Simulation summary

When beta-MoSi2 (P6222) (+2.4% biaxial strain in the (10-10) plane) is calculated with BLYP (remark: doubtful: the gap is so narrow that the bands may be crossed or inverted), the calculated minimum vertical band gap is 0.530 eV.
We ran optPBE-vdW on MnGa2 (P6/mmm) and found that its average volume per atom is 15.8 Å^3/atom.
When SrMgO2 (P4/nmm) is calculated with GGA-PBEsol, the average volume per atom is 13.5 Å^3/atom.
When Sr3SSe2 (Immm) is calculated with PET-OMat-S (machine-learned potential), the average volume per atom is 30.1 Å^3/atom.
When ThCl4 (I41/amd) is calculated with r²SCAN+SOC, the calculated band gap is 4.16 eV.
When CsRbNa2S2 (P4mm) is calculated with r²SCAN, the directionally averaged lattice thermal conductivity κL at room temperature is 1.240 W/m·K, the phonon thermal conductivity perpendicular to the c-axis at room temperature is 1.491 W/m·K, the lattice thermal conductivity in the c direction at room temperature is 0.740 W/m·K and the directionally averaged lattice thermal conductivity at room temperature without isotope scattering is 1.242 W/m·K.
When CaLaPt4 (F-43m) is calculated with r²SCAN, the formation energy from the elements is -1.11 eV per atom.
When YCuSSe (P3m1) is calculated with PET-OMat-S+D3(BJ) (machine-learned potential), the average volume per atom is 21.2 Å^3/atom.
When Cd3Al2GaSb3Te3 (Cm) is calculated with HSE, the average distance from Al to its 4 nearest neighbors is 2.689 Å and the average distance from Ga to its 4 nearest neighbors is 2.689 Å.
We ran SevenNet-l3i5 (machine-learned potential) on Ca2N2S (C2/c) (+1.6% uniaxial strain along [010]) and found that its E_strained − E_unstrained is 0.486 meV atom⁻¹ and its uniaxial stress (tension positive) is 0.560 GPa.
We ran GGA-PBEsol on LuIn3GaN5 (R3m) and found that its formation energy from the elements is -0.38 eV per atom.
When Ta3NbW2Cu2 (Pmm2) is calculated with GGA-PBEsol, the Debye temperature derived from elastic moduli is 278.3 K.